Simulation summary

A neutral B-on-Mn antisite in MoMn2B4 [Immm] (35-atom cell, from the pure elements) was studied in BEEF-vdW (remark: doubtful: it includes the strain energy of another functional's geometry), where its defect formation energy equals 3.2 eV.

A neutral phosphorus-site vacancy in monoclinic Al$_3$PAs$_2$ [C2] (48-atom cell, from the pure elements) was studied in SevenNet-l3i5+D3(BJ) (machine-learned potential), where its defect formation energy equals 3.7 eV.

A neutral indium-on-lanthanum antisite defect in tetragonal LaAuIn$_5$ [P4/mmm] (28-atom cell, from the pure elements) was studied in r2SCAN meta-GGA, where its defect formation energy equals 2.8 eV.

Within r2SCAN+rVV10, a neutral Li interstitial in Li2BaMnV2O8 [P-3] (42-atom cell, from the pure elements) (remark: doubtful: it includes the strain energy of another functional's geometry) is found to have a defect formation energy of 0.0 eV.

Within SG4, a neutral Se vacancy (site 5 of 6) in TaMo3Se6Te2 [P1] (24-atom cell, from the pure elements) (remark: doubtful: it includes the strain energy of another functional's geometry) is found to have a defect formation energy of 2.9 eV.

A neutral In vacancy in InAlSb2 [P-4m2] (32-atom cell, from the pure elements) was studied in DFT (PBEsol) (remark: doubtful), where its defect formation energy equals 2.0 eV.

Within r2SCAN meta-GGA, a neutral manganese-on-chromium antisite defect in orthorhombic MnCr$_2$TeO$_8$ [Cmmm] (24-atom cell, from the pure elements) (remark: not the ground state) is found to have a defect formation energy of 0.8 eV.

Within MS1, a neutral B interstitial in NbMo3As6 [Cm] (30-atom cell, from the pure elements) (remark: doubtful: it includes the strain energy of another functional's geometry) is found to have a defect formation energy of 0.5 eV.

A neutral nickel-site vacancy in cubic V$_7$Ni [Im$\bar{3}$m] (32-atom cell, Ni-rich) was studied in DFT-LDA (remark: doubtful: it includes the strain energy of another functional's geometry), where its defect formation energy equals 3.1 eV.

Within rVV10, a neutral bismuth-on-selenium antisite defect (next to 6 Ba) in trigonal Ba$_2$Bi$_2$Se$_5$ [P$\bar{3}$m1] (36-atom cell, from the pure elements) is found to have a defect formation energy of 3.6 eV.

Within HSE06 hybrid DFT, a neutral magnesium-site vacancy (4-fold site) in trigonal CaMg$_2$AsSb [P3m1] (45-atom cell, from the pure elements) (remark: doubtful: it includes the strain energy of another functional's geometry) is found to have a defect formation energy of 3.1 eV.

Within r2SCAN+SOC, a neutral titanium-site vacancy in tetragonal TiV$_4$Mo$_3$ [P4/mmm] (32-atom cell, from the pure elements) (remark: doubtful: it includes the strain energy of another functional's geometry) is found to have a defect formation energy of 2.9 eV.

Within DFT (PBEsol), a neutral nitrogen-on-germanium antisite defect in hexagonal Zr$_3$GeN$_2$ [P6$_3$/mmc] (36-atom cell, from the pure elements) is found to have a defect formation energy of 1.5 eV.

A neutral vanadium-site vacancy in hexagonal Ta$_3$VN$_4$ [P$\bar{6}$m2] (32-atom cell, from the pure elements) was studied in optB86b-vdW (remark: doubtful: it includes the strain energy of another functional's geometry), where its defect formation energy equals 4.3 eV.

Within DFT (PBEsol), a neutral Se-on-Au antisite in Au3TaSe4 [P-43m] (32-atom cell, from the pure elements) is found to have a defect formation energy of 2.6 eV.

A neutral scandium-site vacancy (site 1 of 2) in monoclinic Sc$_2$BiSbTe$_6$ [Cm] (30-atom cell, from the pure elements) was studied in r2SCAN+D3(BJ), where its defect formation energy equals 5.5 eV.